Calculated properties

Calculations on Ba8PdTe5O24 (No. 160) with r2SCAN meta-GGA yield a largest atomic moment of 1.26 μB and a magnetisation of 0.04 T.
Calculations on Li2VHO2 (No. 164) with r2SCAN meta-GGA yield a net magnetic moment of 0.0 μB per atom.
With r2SCAN meta-GGA, we obtain for CsCrF3 (No. 140) a density of 4.76 g/cm³, an energy above competing phases of 65 meV/atom and a cohesive energy of 4.24 eV/atom.
With r2SCAN meta-GGA, we obtain for ScTi2AlC4 (No. 71) a shear modulus of 165 GPa and a Young's modulus of 395 GPa.